r2SCAN+rVV10 run on Lu1 Pt1 Sn1 (F-43m, no. 216) finished: average volume per atom = 22.9 Å³/atom
DFT (PBEsol) run on cubic (3C) C drift region of thickness 10 µm and dopant density 7 × 10^15 cm^-3 finished: mixing enthalpy ΔH_mix relative to the binaries = 0.0 meV atom⁻¹
r2SCAN meta-GGA run on AcGaGe (P63/mmc) finished: calculated band gap E_g = 0.00 eV
the study of adsorption in HSE06+D4 (starting from r2SCAN+rVV10's structures) run on Cl1 Cu3 I2(010) (Cc, no. 9) finished: E_ads of CO (HSE06+D4) = -0.72 eV